Simulation summary

compound; symmetry; system; theory; remark; result
amorphous In-Ga-Zn oxide (In:Ga:Zn = 4:2:3); -; "Zn atom (bonded to 3 O; to 4 O without the defect; 2.56 Å from the defect) at an O vacancy holding two H (charge +2; as one H on metal and a hydroxyl; the missing O was bonded to 3 In and 1 Zn; nearest metals In at 2.0 Å, Zn at 2.1 Å, In at 2.3 Å, In at 2.7 Å and Ga at 3.1 Å)"; r2SCAN; "not checked against measurements; a learned potential made the glass; without the cell's charged background, about 0.2 eV higher per unit of positive charge; with the core hole its sign may differ"; "initial-state Zn 1s binding energy relative to the average for zinc in the defect-free film 0.90 eV; Zn 1s BE shift (initial state only, same atom, defective minus pristine) 1.03 eV"
stepped Rh(211) with one Rh atom at a depth of 2.2 Å replaced by Si; -; -; BEEF-vdW on rescaled rev-vdW-DF2 geometries; the same calculation in rev-vdW-DF2 missed its lab check on pure metals; "formation energy of substitutional Si on the Rh site (referenced to the elemental solids) -1.58 eV; segregation energy E_seg with respect to the same type of site at a depth of 4.5 Å (negative if this site is favoured) -0.43 eV"
single K atom on free-standing ML h-BN with an N-rich 5-7 tilt grain boundary (N-N bonds, misorientation 21.8°); -; -; RPBE on r2SCAN+rVV10 geometries; not checked against measurements; "Eb(top→bottom) through the sheet, referenced to the landing site 6.77 eV; bottom-to-top penetration barrier (Eb) from the as-landed adsorbed state 6.84 eV; penetration barrier through the sheet from the most stable site 7.01 eV"
electron-impact ion-pair formation from gas-phase SiH3(CF3) giving rearranged SiH2(CF3)⁺ and H⁻; -; -; B2GP-PLYP-D3(BJ)//ωB97X-D3(BJ); not checked against measurements; thermochemical reaction threshold ΔE(0 K) 10.00 eV
rearranged form of amorphous Al2O3 with OH, after replacing 1.8 OH per nm² by Br; -; reaction OH(surface) + HBr(g) → Br(surface) + H2O(g), 1.11 nm² cell; HSE06//r2SCAN+rVV10; "not checked against measurements; a rebuilt layer, which a real surface needn't reach; one patch of a glass that a learned potential made"; "integral reaction energy at this coverage, averaged from zero coverage -0.33 eV; average reaction energy from 0.9 per nm² to this coverage -0.30 eV"
reaction H3PO4 + Sn(OH)3(OSn(OH)3) → Sn(OH)3(OP(O)(OH)2) + Sn(OH)4 in aqueous solution; -; undissociated solutes at 1 mol L⁻¹ in pure water, no explicit solvent molecules; ωB97M-V/C-PCM//B3LYP-D4; checked against only a few measurements; ΔG_rxn at 25 °C -7.7 kJ mol⁻¹
(001)-oriented CuCl2 surface; -; reaction Cu* + 2 Cl* + CO(g) → Cu vacancy + CuCl2(CO)(g) at a top Cu atom (originally bonded to 4 Cl), surface unit cell of 1.67 nm²; r2SCAN+rVV10; "not checked against measurements; a lower magnetic state may exist"; energy of the overall reaction per atom removed 2.77 eV
clean Ru(0001); -; "HfCl4 adsorbed on a full inhibitor layer of 3-hexyne (bound by hexyne → C6H9* + ½ H2; 3.2 per nm²), less one molecule per cell,, 1.57 nm² surface unit cell"; transition-state theory on optB88-vdW//r2SCAN+rVV10; "not checked against measurements; it binds more strongly between the inhibitors; rates may be too high at low temperature; with estimated vibrations"; "log10 of the rate coefficient for molecular desorption in s⁻¹ at 150 °C 11.5; log10 of the rate coefficient for molecular desorption in s⁻¹ at 250 °C 12.5"
rock-salt YSe; Fm-3m; r2SCAN structure; LAK; the lattice has imaginary phonons at 295 K in one or more functionals; ρ₀λ product (constant mean free path approximation) 10.7 ×10⁻¹⁶ Ω m²
free pair of neutral calcium and scandium atoms; -; collision: head-on, energy: CM frame, electronic state: lowest found; scalar-relativistic CCSD(T); not checked against measurements; "classical turning point at 1 eV 2.565 Å; classical turning point at 10 eV 1.618 Å; classical turning point at 30 eV 1.296 Å; classical turning point at 100 eV 0.965 Å; classical turning point at 300 eV 0.720 Å; classical turning point at 1000 eV 0.4814 Å"
the reaction BC* → B* + C* on Al-terminated Al3Ti(110); -; -; harmonic transition-state theory on RPBE//rev-vdW-DF2; "the surface itself rearranges; the saddle has no imaginary mode on a rigid slab"; log10 of the reverse rate constant in s⁻¹ at 300 °C, per site at unit coverages 9.7
decomposition of chemisorbed or physisorbed Ni(CH2CHCH2)2 to surface-bound Ni(CH2CHCH2)(CH2CHCH) and H on Ni/Si-terminated NiSi(111); -; -; rev-vdW-DF2; this method puts whole depositions too far uphill; ΔE of reaction with adsorbates at infinite separation -0.70 eV
α-cristobalite SiO2(101) with 4.9 Cl per nm²; -; reaction Mo(CO)6 → Mo(CO)5* + CO, 1.63 nm² cell; ωB97M-V//r2SCAN+rVV10; not checked against measurements; "ΔE, separated reactants → adsorbed products 0.59 eV; ΔE, separated reactants → separated products 0.78 eV; energy required to desorb the gaseous product 0.19 eV"
amorphous In-Ga-Zn-O (In:Ga:Zn = 4:1:1); -; "In atom (bonded to 5 O; to 4 O without the defect; 3.90 Å from the defect) at an O vacancy holding one H (charge +1; as H on metal; the missing O was bonded to 4 In; nearest metals In at 2.0 Å, In at 2.1 Å, In at 2.2 Å, In at 2.8 Å and In at 3.7 Å)"; r2SCAN; "not checked against measurements; a learned potential made the glass; without the cell's charged background, about 0.2 eV higher per unit of positive charge; with the core hole its sign may differ"; "initial-state In 1s binding energy relative to the average for indium in the defect-free film 0.51 eV; In 1s BE shift (initial state only, same atom, defective minus pristine) -0.18 eV"
gas-phase dissociation BMe2(OAc)⁺ → BMe(OAc)⁺ + CH3; -; -; ωB97M-V//ωB97X-D3(BJ); not checked against measurements; dissociation energy at 0 K 0.49 eV
benzaldehyde adsorbed on amorphous Si3N4 with 4.3 NH2 and 4.3 NH per nm²; -; adsorbed as the whole molecule, 0.86 per square nanometre; r2SCAN+rVV10; "not checked against measurements; one small patch, and a learned potential made the glass; the surface is metastable, as it has a lower form; at best metastable, as a reacted form is lower in r2SCAN+rVV10"; ΔE_ads (negative means binding) -0.82 eV
orthorhombic Pca2_1 Hf0.5Zr0.5O2 with Y and Ce on 12.5% and 6.25% of the cation sites and compensating V_O on 3.12% of the O sites; -; fully relaxed, single Hf13Zr13Y4Ce2O62 SQS; r2SCAN+rVV10; "the polar phase is strongly distorted; a more distorted form of the stress-free polar phase is lower"; "effective coordination of Ce atoms 7.1; mean bond length of cerium atoms 2.294 Å; effective coordination of O atoms 3.4; mean bond length of oxygen atoms 2.158 Å"
amorphous-phase InGaZnO4; -; O atom (bonded to 1 In, 1 Ga and 2 Zn at 1.88 to 2.45 Å), pristine, quenched model 3; r2SCAN; "such values missed their lab check; a learned potential made the glass"; "¹⁷O quadrupole coupling C_Q (eQV_zz/h) 1.84 MHz; electric-field-gradient (EFG) asymmetry η 0.30"
the gas-phase reaction HfI4 + SiH3OSiOSiH3 → Hf(SiI(OSiH3)2)I3; -; "second reactant: a molecular model of a twofold Si, which is a silylene; surface modeled: silica"; collision-limit rate theory on ωB97M-V//ωB97X-D3(BJ); "not checked against measurements; no saddle was found, and the real rate may be far lower; the new group bends back onto the metal, which a surface may not allow; one step's saddle wasn't found in DFT; the bond is only partly broken in the product"; "log10 of an upper bound on the high-pressure-limit rate coefficient in cm³ molecule⁻¹ s⁻¹ at 100 °C -9.7; log10 of an upper bound on the high-pressure-limit rate coefficient in cm³ molecule⁻¹ s⁻¹ at 200 °C -9.9; log10 of an upper bound on the high-pressure-limit rate coefficient in cm³ molecule⁻¹ s⁻¹ at 300 °C -10.6; log10 of an upper bound on the high-pressure-limit rate coefficient in cm³ molecule⁻¹ s⁻¹ at 400 °C -11.3"
clean NiAl(110) surface; -; intact adsorbed AlHMe2, coverage 1.08 × 10¹⁴ cm⁻²; r2SCAN on r2SCAN+rVV10 geometries; partly dissociated, with a bond stretched by over 18%; work function (WF) of the surface with the adsorbed species 4.70 eV
stack of SiO2 on Si0.5Ge0.5(001) strained to Si; -; interface no. 1; HSE06; "one small model of the interface; the alloy is an ordered stand-in; this method missed its lab check"; "energy by which the VBM of amorphous SiO2 lies below the VBM of Si0.5Ge0.5 3.99 eV; height of the amorphous SiO2 conduction band edge above that of Si0.5Ge0.5 2.74 eV"
gas-phase dissociative ionization e⁻ + BF3(OMe2) → BF3⁺ + Me2O + 2 e⁻; -; -; r2SCAN-D4//ωB97X-D3(BJ); not checked against measurements; thermochemical reaction threshold ΔE(0 K) 15.41 eV
dissociation of adsorbed SiHN(CH3)2 into adsorbed N(CH3)2 and SiH on Si-terminated C49 TiSi2(021) (lattice parameters a < c < b); -; -; r2SCAN+rVV10//rev-vdW-DF2; not checked against measurements; ΔE of reaction with adsorbates at infinite separation -0.48 eV
amorphous In-Ga-Zn-O (In:Ga:Zn = 2:1:1); -; "In atom (neighbours O at 2.05, 2.06, 2.25 and 2.47 Å; H at 1.79 Å; nearest metal In at 3.05 Å; 1.79 Å from the defect) at an O vacancy holding two H (charge 0; as two H on metals; the missing O was bonded to 4 In; nearest metals In at 1.9 Å, In at 2.4 Å, In at 2.6 Å, In at 3.5 Å and In at 3.6 Å)"; HSE06 ΔSCF on r2SCAN geometries; "not checked against measurements; a learned potential made the glass; includes a lasting rearrangement of the glass"; In 3d binding energy relative to the average for indium in the defect-free film 0.68 eV
aqueous cleavage of the Si-P bond of SiH2(OH)-PH2 (a cluster model of phosphorus-doped silicon) by HF2⁻; -; with 3 extra explicit water molecules and 1 M etchant, via an associative route; ωB97M-V/C-PCM//B3LYP-D4; "this method missed its lab check; the change with temperature is unreliable; rough, as its top isn't a saddle"; log10 of the Eyring rate constant per bond (s⁻¹) at 80 °C and 1 M etchant 3.1
amorphous SiO2 between Ru(0001) electrodes with 1.1 more O per nm²; -; "O vacancy (3.8 Å into the amorphous SiO2 from the electrode's outer plane; nearest its centre are Si at 1.3 Å, Si at 1.3 Å and O at 2.3 Å) in a stack"; PBEsol on r2SCAN geometries; "atoms' shifts narrowly missed their lab check; one small model of the interface"; "change in Si 2p binding energy on introducing the defect (initial-state model, 2-atom average at 1.3 Å from the defect centre) -0.03 eV; defect-induced O 1s core-level binding energy shift (initial-state approximation, single atom at 2.3 Å from the defect centre, lower-valued of 2 groups there) 0.06 eV; change in O 1s binding energy on introducing the defect (initial-state model, single atom, higher in value of 2 kinds of site 2.3 Å from the defect centre) 0.14 eV; initial-state shift in the 1s binding energy of one oxygen atom caused by the defect centered 2.4 Å away 0.03 eV; defect-induced chemical shift of the oxygen 1s binding energy (initial state, one atom, 3rd highest value among 3 environments at 2.5 Å from the defect centre) -0.07 eV; change in O 1s binding energy on introducing the defect (initial-state model, single-atom value, 2nd highest among 3 kinds of site 2.5 Å from the defect centre) 0.00 eV"
diamond-structure Ge (Fd-3m) in which P replaces 1.56% of the atoms (N_P = 6.8×10²⁰ cm⁻³); -; non-SOC calculation, ordered array of neutral impurities, host at its undoped r2SCAN lattice constants, conduction band edge defined at L; HSE06 on r2SCAN geometries; not checked against measurements; "energy shift on doping of the lowest component of the split conduction band minimum -0.368 eV; fraction of conduction-band-edge spectral weight in the lowest of the split levels 14 %; shift of the second-lowest split CBM level upon doping -0.074 eV; Bloch spectral weight of the next-to-lowest level of the split CB edge 83 %"
OH-covered Cu2O(100) (5.6 bridging OH per nm²), a model for native Cu oxide; -; "reaction Ru(EtCp)2 → C14H17Ru* + H* (by C-H scission, and then H2O leaves to the gas; Ru(EtCp)2 = bis(ethylcyclopentadienyl)ruthenium) at a full inhibitor layer of aniline (bound by aniline + OH* → C6H6N* + H2O; 4.2 per nm²), less one molecule per cell,, 1.43 nm² surface unit cell"; r2SCAN+rVV10; an unconfirmed saddle; "transition-state Bader charge of the reacting Cu atom 0.56 e; transition-state Bader charge of the reacting O atom -1.18 e; transition-state Bader charge of the reacting C atom -0.44 e; transition-state Bader charge of the reacting H atom 0.44 e"
wurtzite aluminum nitride; -; V_Al-V_N pair, q = 0; r2SCAN; such values missed their lab check; "mean initial-state N 1s binding energy shift of 2 atoms at 2.5 Å from the defect centre, relative to the pristine crystal -1.75 eV; N 1s binding energy shift relative to defect-free bulk in the initial-state approximation (single atom 2.6 Å from the defect centre) -1.56 eV; mean initial-state N 1s binding energy shift of 2 atoms at 3.2 Å from the defect centre, relative to the pristine crystal 0.55 eV; N 1s binding energy shift relative to defect-free bulk in the initial-state approximation (single atom 3.9 Å from the defect centre) 0.66 eV; N 1s binding energy shift relative to defect-free bulk in the initial-state approximation (single atom 5.2 Å from the defect centre) 0.88 eV"
interstitial H at the coherent interface of C54 TiSi2(001) with O-terminated α-quartz SiO2(0001); -; most stable interstitial site, one solute atom per 0.59 nm², matched at 1:1 surface cells, rotated by 0.1°, SiO2 strained by -2.9% and -3.4%, with a the shortest axis and c the longest; r2SCAN; "not checked against measurements; an idealized interface, with no sites tried inside the SiO2"; E_seg relative to a bulk TiSi2 interstitial site (negative = bound) -0.58 eV
surface reaction AlHF* → AlH* + F* on the Al-terminated γ-TiAl(110) surface; -; -; optB88-vdW//rev-vdW-DF2; this method puts whole depositions too far uphill; ΔE of reaction with adsorbates at infinite separation 0.29 eV
lanthanum and chlorine co-doped monoclinic ZrO2 (P21/c) with cation-site and anion-site dopant fractions of 3.12% and 1.56% respectively; -; fully relaxed, single Zr31LaO63Cl SQS; r2SCAN+rVV10; -; "⟨ε^S⟩, static relative permittivity 20.6; smallest principal static relative permittivity, strain-clamped 17.0; middle principal static relative permittivity at fixed strain 21.3; largest principal static relative permittivity ε^S 23.4"